{"compound": "Y2ScAlN4", "space_group": "C2/m", "method": "PBEsol", "mean distance from the Al site to its 6 nearest neighbours [Å]": 2.205}
{"compound": "Sc4AlSeS2", "space_group": "P2/m, no. 10", "method": "r2SCAN", "mean distance from the Al site to its 6 nearest neighbours [Å]": 2.739}
{"compound": "aluminum indium tantalum oxide (AlInTa2O8)", "space_group": "Cm, no. 8", "method": "HSE06", "mean distance from the Al site to its 6 nearest neighbours [Å]": 1.976}